First-principles data

amorphous SiO2 with 4.1 Si-CH3 groups/nm², surface C atom (bonded to 3 H, and to C of the adsorbate; 1.3 Å above the adsorbate-free surface's top heavy atom) beside reacted 3-hexyne (turned into C7H13 (with CH3 from the slab, on Si)), areal coverage of 0.69 per square nanometer
functional: HSE06 ΔSCF on r2SCAN+rVV10 geometries
remark: its lab check passed, but had no case like this; one small patch, and a learned potential made the glass; other products may be lower
core-level C 1s binding energy (from the vacuum level of the adsorbate-free surface, calibrated to one measured line): 289.75 eV

pristine ruthenium (0001) substrate, C atom (bonded to 2 H, N and C; one of 2 alike) of intact adsorbed trimethyl(pyrrolidino)silane, areal coverage of 0.99 per square nanometer
functional: r2SCAN ΔSCF on r2SCAN+rVV10 geometries
remark: its lab check passed, but had no case like this
core-level C 1s binding energy (from the Fermi level, calibrated to one measured line): 285.59 eV